At the r2SCAN+SOC level, Ba₃CaGa₃ (P6₃/mmc) shows a near-Fermi-level density of states (DOS, window half-width ≈ 0.4 eV) of 0.551 states/eV per atom.
At the optB88-vdW level, a neutral iridium antisite on the aluminum site (Ir(Al)) in CaIrAl₄Si₂ (P4/mmm) (32-atom cell) shows a near-Fermi-level density of states (DOS, window half-width ≈ 0.4 eV) of 0.270 states/eV per atom.
At the DFT (PBEsol) level, a rhodium atom occupying a strontium lattice site (Rh(Sr)) in Sr₂CuO₃ (Immm) (1 in 10) shows a near-Fermi-level density of states (DOS, window half-width ≈ 0.4 eV) of 0.274 states/eV per atom, a spin polarization around the Fermi energy of -3.49 %, a total magnetic moment per cell of 0.111 μ_B and a maximum site-projected spin moment of 0.079 μ_B.
At the r2SCAN+D3(BJ)+SOC level, a neutral C vacancy (site 5 of 7) in Hf3TaNb3C7 (Cm) (42-atom cell) shows a near-Fermi-level density of states (DOS, window half-width ≈ 0.4 eV) of 0.258 states/eV per atom.
At the HSE06 hybrid DFT level, a neutral zinc vacancy defect (Vac(Zn)) (site 3 of 4) in Mg₃IrZn₈ (Cm) (36-atom cell) (remark: doubtful: a label or description may not fit the structure that was computed) shows a near-Fermi-level density of states (DOS, window half-width ≈ 0.4 eV) of 0.195 states/eV per atom.
According to r2SCAN+SOC, HfGe₂ (C2/c) has a near-Fermi-level density of states (DOS, window half-width ≈ 0.4 eV) of 0.268 states/eV per atom.
According to r2SCAN+rVV10, AgCu (R-3m) has a near-Fermi-level density of states (DOS, window half-width ≈ 0.4 eV) of 0.269 states/eV per atom.
According to r2SCAN meta-GGA, Ta₂NbMo₉ (Immm) has a near-Fermi-level density of states (DOS, window half-width ≈ 0.4 eV) of 0.486 states/eV per atom, a GH of 109.9 GPa, a Hill Young's modulus EH of 288.2 GPa, an energy of mixing ΔE_mix (reference states: NbMo₃ and TaMo₃, both in space group Fm-3m) of -0.071 meV/atom, a Poisson's ratio (Voigt–Reuss–Hill average) of 0.311 and a speed of sound (longitudinal, polycrystalline) of 5.951 km/s.
At the DFT (PBEsol) level, a neutral Al interstitial in Sr2Zn4InAl3 (P-4m2) (30-atom cell) shows a near-Fermi-level density of states (DOS, window half-width ≈ 0.4 eV) of 0.325 states/eV per atom.
According to rVV10, an indium atom occupying a tin lattice site (In(Sn)) (site 1 of 2) in ZrSn₃Se₈ (P-1) (1 in 6) has a near-Fermi-level density of states (DOS, window half-width ≈ 0.4 eV) of 0.521 states/eV per atom.
At the HISS level, a hafnium atom occupying a titanium lattice site (Hf(Ti)) in Ti₂Rh₄Ni₂B (I4/mmm) (1 in 8) shows a near-Fermi-level density of states (DOS, window half-width ≈ 0.4 eV) of 0.413 states/eV per atom.
According to DFT (PBEsol), MnCo2PdNi4 (Pmmm) has a near-Fermi-level density of states (DOS, window half-width ≈ 0.4 eV) of 1.398 states/eV per atom, a spin polarization around the Fermi energy of -33.10 % and a maximum site-projected spin moment of 2.858 μ_B.